Simulation summary

Crystal, Symmetry, Case, Functional, Remark, Result
molybdenum (110) on top of yttrium tantalate (010), -, -, r2SCAN+rVV10, this method failed a lab check: work of separation, W_sep 1.37 J m-2
iridium oxide (100) on top of calcium zirconate (100), -, -, r2SCAN+rVV10, -, minimum atom–atom distance between film and substrate 1.96 Å; interface dipole 2.14 eV
Mo₅B₆, "Cmmm, #65", partner: MgO(001), r2SCAN, -, Wad on MgO(001) (r2SCAN) 2.12 J m-2
cadmium chloride (0001) on top of zinc selenide (111)A, -, -, r2SCAN+rVV10, -, W_sep 0.284 J m-2; minimum atom–atom distance between film and substrate 2.99 Å; interface dipole -0.452 eV